Formula  Space group  System  Functional  Result
CsCaAt3  Cmcm, #63  I_At (4-fold site), x_I = 16.7%  r2SCAN0  calculated largest spacing between adjacent energy levels near the Fermi level 4.800 eV; calculated occupied-unoccupied gap 4.800 eV
A15 V3Ir  Pm-3n, #223  Sn_Ir, 1 out of 8  PBEsol  density of states N(E) averaged over approximately EF ± 0.4 eV 0.898 states/eV per atom